Calculations on YGaAl2N4 (No. 25) (ε_[010] = +3.6%, uniaxial) with r²SCAN yield an average volume per atom of 12.3 Å³ per atom.
With GGA-PBEsol, we obtain for Ca2AgInS4 (No. 8) a calculated E_gap of 0.59 eV.
With HISS, we obtain for Ba2Ag (No. 139) (remark: without LO-TO splitting) a top zone-centre optical mode of 87 cm-1.
Calculations on RbTlCu2I4 (No. 23) with SevenNet-0 (machine-learned potential) yield a ΔEf of -0.69 eV per atom.